Simulation summary

1. Fe3PtPdNi7 in Pmmm, +1.8% shear strain between [010] and [001]: DFT-r2SCAN density of states within about 0.4 eV of the Fermi energy 0.688 states/eV per atom, degree of spin polarisation around E_F -55.48 %, largest on-site spin moment 3.291 μB, energy relative to the unstrained structure 1.624 meV atom⁻¹, τ 2.429 GPa
2. trigonal NbSe5Te3W3 in P3m1, -1.5% strain applied along the [0001] axis: optB88-vdW density of states within about 0.4 eV of the Fermi energy 0.256 states/eV per atom
3. orthorhombic CGe2Si11 in Imm2, at 3 GPa: DFT-r2SCAN density of states within about 0.4 eV of the Fermi energy 0.042 states/eV per atom
4. trigonal ordered Ge0.5Sn0.5C in P3m1: DFT-PBEsol density of states within about 0.4 eV of the Fermi energy 0.104 states/eV per atom
5. tetragonal ordered Sr0.5Ca0.5Ni4Sn2 in I422, (110) biaxial strain, ε = +1.6%: DFT-r2SCAN density of states within about 0.4 eV of the Fermi energy 0.698 states/eV per atom, energy relative to the unstrained structure 3.329 meV atom⁻¹, avg. in-plane stress (+ = tension) 2.124 GPa
6. Ba5Ga5Sn in P-6m2, +3.6% biaxial strain in the (0001) plane: SG4 density of states within about 0.4 eV of the Fermi energy 0.418 states/eV per atom
7. tetragonal MgPd2Zr in P4/mmm: DFT-HSE06 density of states within about 0.4 eV of the Fermi energy 0.544 states/eV per atom
8. SnGeN2 in R-3m: DFT-PBEsol density of states within about 0.4 eV of the Fermi energy 0.172 states/eV per atom
9. tetragonal ordered NiZr0.625Ti0.375 in I4/mmm: DFT-PBEsol density of states within about 0.4 eV of the Fermi energy 1.138 states/eV per atom
10. tetragonal CuPt12Ti3 in P4/mmm, with the lattice vectors of Mn3Pt12Cu: DFT-PBEsol density of states within about 0.4 eV of the Fermi energy 0.567 states/eV per atom, G_VRH 118.2 GPa, Hill-averaged Young's modulus 311.3 GPa, C11 403.1 GPa, C12 227.5 GPa, C13 224.4 GPa
11. tetragonal CrPbRh2 in I4/mmm, (001) biaxial strain, ε = +1%: DFT-r2SCAN density of states within about 0.4 eV of the Fermi energy 0.584 states/eV per atom, largest on-site spin moment 3.421 μB, energy relative to the unstrained structure 1.834 meV atom⁻¹, avg. in-plane stress (+ = tension) 1.722 GPa
12. tetragonal AgGdMg2 in I4/mmm: LDA (VWN) density of states within about 0.4 eV of the Fermi energy 1.332 states/eV per atom, largest on-site spin moment 7.063 μB
13. monoclinic Mo2Se8SnZr in P2/m, at 1 GPa: GFN1-xTB (tight binding) (remark: doubtful: it relaxed to a cell whose proportions differ from the given one's by over 8%) density of states within about 0.4 eV of the Fermi energy 0.542 states/eV per atom
14. BaTa3O8 in C2/m: DFT-r2SCAN density of states within about 0.4 eV of the Fermi energy 0.362 states/eV per atom
15. WCr2PtC in P4/mmm, on the lattice of WCr2PtN: SCAN density of states within about 0.4 eV of the Fermi energy 0.555 states/eV per atom, largest on-site spin moment 2.039 μB
16. Nb2Ga3Si in Fddd: DFT-PBEsol density of states within about 0.4 eV of the Fermi energy 0.442 states/eV per atom